Calculated properties

1. gaseous InCl2(iPr-amd)⁻, doublet, anion of: dichloro(N,N'-diisopropylacetamidinato)indium: ωB97X-D3(BJ) distance from the In centre to the nearest ligand Cl atom 2.466 Å, longest In(center)–Cl(ligand) distance 2.530 Å, distance from the In centre to the nearest ligand N atom 2.235 Å, longest In(center)–N(ligand) distance 2.416 Å, ∠Cl–In–Cl 108 deg, smallest chlorine–indium–nitrogen angle 96 deg